DFT results

a shorted capacitor of tetragonal (P4mm) PbTiO3 (001) between O-ended IrO2(110) electrodes (11 cation planes thick, ending in PbO, rutile IrO2 strained to fit the film, single domain) was studied in r2SCAN+rVV10 (remark: not checked against measurements; an electrode reconstructed; an interface reacted), where its out-of-plane polarisation at the film centre normalised to the bulk value equals 93 %.

Within r2SCAN+rVV10, a zero-bias junction of FE Hf0.5Zr0.5O2(001) (Pca2_1) with Ti-terminated TiN(111) on both sides (8 cation planes thick, ordered alloy, rock-salt TiN strained to fit the film, abrupt single-domain model, polarization counted from cubic fluorite, with Hf in place of all the outermost cations at its top interface, polarized away from the top interface) (remark: not checked against measurements; the film became distorted at an interface) is found to have an out-of-plane polarisation at the film centre normalised to the bulk value of 93 %.